Computed values

Compound	Symmetry	Theory	Net moment [μB/atom]
copper magnesium oxide (Cu2Mg2O3)	Pm	r²SCAN	0.00